First-principles data

| Formula | System | Method | Remark | Stable charge across the gap of Si0.75Ge0.25 [e] |
|---|---|---|---|---|
| a Si dangling bond (backed by one Ge, one O and one Si) with added NH2 near the interface of HfO2/SiO2 on Si0.75Ge0.25(001) strained to Si | 0.6 Å into the Si0.75Ge0.25 from interface 1, the upper (001) face of Si0.75Ge0.25 against SiO2 | DFT (r2SCAN) | one site in one model; shallow levels aren't counted; a lower structure may be missing | 0.00 |